Calculated properties

- SrTi₄(AsO₄)₆ in R-3: r2SCAN shifted to the HSE06 gap direct absorption edge (α = 1 μm⁻¹) 4.92 eV, calculated absorption edge offset above Eg 0.03 eV, direct absorption edge (α = 10 μm⁻¹) 5.13 eV, α at 589 nm (direct transitions only) 0.00 per μm, ideal solar cell efficiency for a 0.5 μm thick absorber with direct absorption only 0.0 %
- Gd2H2I3Br in P3m1: r2SCAN+rVV10 shifted to the HSE06 gap direct absorption edge (α = 1 μm⁻¹) 4.20 eV, calculated absorption edge offset above Eg 0.30 eV, direct absorption edge (α = 10 μm⁻¹) 4.65 eV, α at 589 nm (direct transitions only) 0.00 per μm, ideal solar cell efficiency for a 0.5 μm thick absorber with direct absorption only 0.0 %
- Zn₂Mn₂Nb₂O₉ in P-3c1: r2SCAN+U shifted to the HSE06 gap direct absorption edge (α = 1 μm⁻¹) 3.87 eV, calculated absorption edge offset above Eg 0.71 eV, direct absorption edge (α = 10 μm⁻¹) 4.03 eV, α at 589 nm (direct transitions only) 0.00 per μm, ideal solar cell efficiency for a 0.5 μm thick absorber with direct absorption only 0.3 %
- C7H3F3O2 in P21/c: r2SCAN+rVV10 shifted to the HSE06 gap direct absorption edge (α = 1 μm⁻¹) 4.52 eV, calculated absorption edge offset above Eg 0.05 eV, direct absorption edge (α = 10 μm⁻¹) 4.58 eV, α at 589 nm (direct transitions only) 0.00 per μm, ideal solar cell efficiency for a 0.5 μm thick absorber with direct absorption only 0.0 %
- MgMnUO6 in P42nm: r2SCAN+U shifted to the HSE06 gap direct absorption edge (α = 1 μm⁻¹) 3.11 eV, calculated absorption edge offset above Eg 0.40 eV, direct absorption edge (α = 10 μm⁻¹) 3.35 eV, α at 589 nm (direct transitions only) 0.00 per μm, ideal solar cell efficiency for a 0.5 μm thick absorber with direct absorption only 3.1 %
- Ru(NH₃)₄(HSO₃)₂ in P2₁/c: r2SCAN+rVV10 shifted to the HSE06 gap direct absorption edge (α = 1 μm⁻¹) 5.55 eV, calculated absorption edge offset above Eg 1.05 eV, direct absorption edge (α = 10 μm⁻¹) 6.13 eV, α at 589 nm (direct transitions only) 0.00 per μm, ideal solar cell efficiency for a 0.5 μm thick absorber with direct absorption only 0.0 %
- cupric sulfate in Pban: r2SCAN+rVV10 shifted to the HSE06 gap direct absorption edge (α = 1 μm⁻¹) 3.46 eV, calculated absorption edge offset above Eg 0.12 eV, direct absorption edge (α = 10 μm⁻¹) 3.55 eV, α at 589 nm (direct transitions only) 0.00 per μm, ideal solar cell efficiency for a 0.5 μm thick absorber with direct absorption only 1.4 %
- PmOI in P4/nmm: r2SCAN+rVV10 shifted to the HSE06 gap (remark: 4f levels left out) direct absorption edge (α = 1 μm⁻¹) 5.23 eV, calculated absorption edge offset above Eg 0.59 eV, direct absorption edge (α = 10 μm⁻¹) 5.29 eV, α at 589 nm (direct transitions only) 0.00 per μm, ideal solar cell efficiency for a 0.5 μm thick absorber with direct absorption only 0.0 %
- BiGaSnO₅ in C2/c: r2SCAN shifted to the HSE06 gap direct absorption edge (α = 1 μm⁻¹) 3.77 eV, calculated absorption edge offset above Eg 0.62 eV, direct absorption edge (α = 10 μm⁻¹) 4.03 eV, α at 589 nm (direct transitions only) 0.00 per μm, ideal solar cell efficiency for a 0.5 μm thick absorber with direct absorption only 0.7 %
- RbTiF₄ in Cmcm: r2SCAN+U shifted to the HSE06 gap direct absorption edge (α = 1 μm⁻¹) 5.36 eV, calculated absorption edge offset above Eg 1.91 eV, direct absorption edge (α = 10 μm⁻¹) 5.39 eV, α at 589 nm (direct transitions only) 0.00 per μm, ideal solar cell efficiency for a 0.5 μm thick absorber with direct absorption only 0.0 %
- Ca₄YbO(BO₃)₃ in Cm: r2SCAN shifted to the HSE06 gap direct absorption edge (α = 1 μm⁻¹) 4.77 eV, calculated absorption edge offset above Eg 0.09 eV, direct absorption edge (α = 10 μm⁻¹) 10.13 eV, α at 589 nm (direct transitions only) 0.00 per μm, ideal solar cell efficiency for a 0.5 μm thick absorber with direct absorption only 0.0 %
- ScNbO4 in C2/m: r2SCAN shifted to the HSE06 gap direct absorption edge (α = 1 μm⁻¹) 5.33 eV, calculated absorption edge offset above Eg 0.51 eV, direct absorption edge (α = 10 μm⁻¹) 5.53 eV, α at 589 nm (direct transitions only) 0.00 per μm, ideal solar cell efficiency for a 0.5 μm thick absorber with direct absorption only 0.0 %
- cesium orthophosphate in Pnma: r2SCAN shifted to the HSE06 gap direct absorption edge (α = 1 μm⁻¹) 5.83 eV, calculated absorption edge offset above Eg 0.64 eV, direct absorption edge (α = 10 μm⁻¹) 6.85 eV, α at 589 nm (direct transitions only) 0.00 per μm, ideal solar cell efficiency for a 0.5 μm thick absorber with direct absorption only 0.0 %
- ordered MgI₁.₅Br₀.₅ in C2/m: r2SCAN+rVV10 shifted to the HSE06 gap direct absorption edge (α = 1 μm⁻¹) 4.96 eV, calculated absorption edge offset above Eg 0.59 eV, direct absorption edge (α = 10 μm⁻¹) 5.56 eV, α at 589 nm (direct transitions only) 0.00 per μm, ideal solar cell efficiency for a 0.5 μm thick absorber with direct absorption only 0.0 %
- Gd₃InO₆ in Cmc2₁: r2SCAN shifted to the HSE06 gap direct absorption edge (α = 1 μm⁻¹) 4.25 eV, calculated absorption edge offset above Eg 0.24 eV, direct absorption edge (α = 10 μm⁻¹) 4.88 eV, α at 589 nm (direct transitions only) 0.00 per μm, ideal solar cell efficiency for a 0.5 μm thick absorber with direct absorption only 0.0 %
- BaYAlS₄ in P2₁/m: r2SCAN+rVV10 shifted to the HSE06 gap direct absorption edge (α = 1 μm⁻¹) 3.82 eV, calculated absorption edge offset above Eg 1.09 eV, direct absorption edge (α = 10 μm⁻¹) 4.29 eV, α at 589 nm (direct transitions only) 0.00 per μm, ideal solar cell efficiency for a 0.5 μm thick absorber with direct absorption only 0.7 %
- Na3LiAg4Cl8 in R-3m: r2SCAN shifted to the HSE06 gap direct absorption edge (α = 1 μm⁻¹) 4.83 eV, calculated absorption edge offset above Eg 0.78 eV, direct absorption edge (α = 10 μm⁻¹) 5.90 eV, α at 589 nm (direct transitions only) 0.00 per μm, ideal solar cell efficiency for a 0.5 μm thick absorber with direct absorption only 0.0 %
- RbKZrF₆ in P-31c: r2SCAN shifted to the HSE06 gap direct absorption edge (α = 1 μm⁻¹) 9.23 eV, calculated absorption edge offset above Eg 0.18 eV, direct absorption edge (α = 10 μm⁻¹) 9.52 eV, α at 589 nm (direct transitions only) 0.00 per μm, ideal solar cell efficiency for a 0.5 μm thick absorber with direct absorption only 0.0 %
- Rb2MnFeBr6 in C2/m: r2SCAN+U+rVV10 shifted to the HSE06 gap direct absorption edge (α = 1 μm⁻¹) 3.74 eV, calculated absorption edge offset above Eg 0.57 eV, direct absorption edge (α = 10 μm⁻¹) 4.22 eV, α at 589 nm (direct transitions only) 0.00 per μm, ideal solar cell efficiency for a 0.5 μm thick absorber with direct absorption only 0.5 %
- Na2LiBiCl6 in R3: r2SCAN+rVV10 shifted to the HSE06 gap direct absorption edge (α = 1 μm⁻¹) 5.08 eV, calculated absorption edge offset above Eg 0.04 eV, direct absorption edge (α = 10 μm⁻¹) 5.13 eV, α at 589 nm (direct transitions only) 0.00 per μm, ideal solar cell efficiency for a 0.5 μm thick absorber with direct absorption only 0.0 %
- H2SO4 in P21/c: r2SCAN+rVV10 shifted to the HSE06 gap direct absorption edge (α = 1 μm⁻¹) 9.30 eV, calculated absorption edge offset above Eg 0.91 eV, direct absorption edge (α = 10 μm⁻¹) 10.14 eV, α at 589 nm (direct transitions only) 0.00 per μm, ideal solar cell efficiency for a 0.5 μm thick absorber with direct absorption only 0.0 %
- C₁₀H₁₄B₂Cl₄N₂O₄Pd in P-1: r2SCAN+rVV10 shifted to the HSE06 gap direct absorption edge (α = 1 μm⁻¹) 3.52 eV, calculated absorption edge offset above Eg 0.20 eV, direct absorption edge (α = 10 μm⁻¹) 4.68 eV, α at 589 nm (direct transitions only) 0.00 per μm, ideal solar cell efficiency for a 0.5 μm thick absorber with direct absorption only 1.0 %
- dysprosium orthoarsenate in I4₁/amd: r2SCAN shifted to the HSE06 gap (remark: 4f levels left out) direct absorption edge (α = 1 μm⁻¹) 6.42 eV, calculated absorption edge offset above Eg 0.34 eV, direct absorption edge (α = 10 μm⁻¹) 7.23 eV, α at 589 nm (direct transitions only) 0.00 per μm, ideal solar cell efficiency for a 0.5 μm thick absorber with direct absorption only 0.0 %
- Na2CuMgBr5 in Cmc21: r2SCAN+rVV10 shifted to the HSE06 gap direct absorption edge (α = 1 μm⁻¹) 3.87 eV, calculated absorption edge offset above Eg 0.52 eV, direct absorption edge (α = 10 μm⁻¹) 5.47 eV, α at 589 nm (direct transitions only) 0.00 per μm, ideal solar cell efficiency for a 0.5 μm thick absorber with direct absorption only 0.8 %
- CaPd(CO₃)₂ in R-3: r2SCAN shifted to the HSE06 gap direct absorption edge (α = 1 μm⁻¹) 3.37 eV, calculated absorption edge offset above Eg 0.08 eV, direct absorption edge (α = 10 μm⁻¹) 4.18 eV, α at 589 nm (direct transitions only) 0.00 per μm, ideal solar cell efficiency for a 0.5 μm thick absorber with direct absorption only 1.1 %
- C8H5BrO4 in P-1: r2SCAN+rVV10 shifted to the HSE06 gap direct absorption edge (α = 1 μm⁻¹) 4.13 eV, calculated absorption edge offset above Eg 0.07 eV, direct absorption edge (α = 10 μm⁻¹) 4.17 eV, α at 589 nm (direct transitions only) 0.00 per μm, ideal solar cell efficiency for a 0.5 μm thick absorber with direct absorption only 0.0 %
- (H3O)BF4 in P-1: r2SCAN+rVV10 shifted to the HSE06 gap direct absorption edge (α = 1 μm⁻¹) 10.91 eV, calculated absorption edge offset above Eg 0.51 eV, direct absorption edge (α = 10 μm⁻¹) 11.41 eV, α at 589 nm (direct transitions only) 0.00 per μm, ideal solar cell efficiency for a 0.5 μm thick absorber with direct absorption only 0.0 %
- Ag₂SnCl₆ in R-3: r2SCAN+rVV10 shifted to the HSE06 gap direct absorption edge (α = 1 μm⁻¹) 3.46 eV, calculated absorption edge offset above Eg 0.23 eV, direct absorption edge (α = 10 μm⁻¹) 4.64 eV, α at 589 nm (direct transitions only) 0.00 per μm, ideal solar cell efficiency for a 0.5 μm thick absorber with direct absorption only 1.4 %
- K₂SnBr₄ in P2₁2₁2: r2SCAN+rVV10 shifted to the HSE06 gap direct absorption edge (α = 1 μm⁻¹) 3.56 eV, calculated absorption edge offset above Eg 0.53 eV, direct absorption edge (α = 10 μm⁻¹) 4.21 eV, α at 589 nm (direct transitions only) 0.00 per μm, ideal solar cell efficiency for a 0.5 μm thick absorber with direct absorption only 0.9 %
- KNaPdF₆ in P312: r2SCAN shifted to the HSE06 gap direct absorption edge (α = 1 μm⁻¹) 4.77 eV, calculated absorption edge offset above Eg 0.09 eV, direct absorption edge (α = 10 μm⁻¹) 6.44 eV, α at 589 nm (direct transitions only) 0.00 per μm, ideal solar cell efficiency for a 0.5 μm thick absorber with direct absorption only 0.0 %
- TlMgBr₂Cl in P4/mmm: r2SCAN shifted to the HSE06 gap with spin–orbit coupling direct absorption edge (α = 1 μm⁻¹) 4.10 eV, calculated absorption edge offset above Eg 0.14 eV, direct absorption edge (α = 10 μm⁻¹) 4.64 eV, α at 589 nm (direct transitions only) 0.00 per μm, ideal solar cell efficiency for a 0.5 μm thick absorber with direct absorption only 0.0 %
- Cs3Ag(SeO4)2 in P-3m1: r2SCAN shifted to the HSE06 gap direct absorption edge (α = 1 μm⁻¹) 5.16 eV, calculated absorption edge offset above Eg 0.73 eV, direct absorption edge (α = 10 μm⁻¹) 5.96 eV, α at 589 nm (direct transitions only) 0.00 per μm, ideal solar cell efficiency for a 0.5 μm thick absorber with direct absorption only 0.0 %